Computed values

GGA-PBEsol run on Ag3Cu3Al2 in R-3m, No. 166, biaxially strained by -3.6% in the (0001) plane finished: cell length a = 4.148 angstrom, lattice parameter c = 21.87 angstrom, ρ = 8.684 g/cm3, average nearest-neighbour interatomic distance = 2.519 angstrom, minimum first-shell distance around Cu = 2.468 angstrom, distance from Cu to its farthest first-shell neighbor = 3.201 angstrom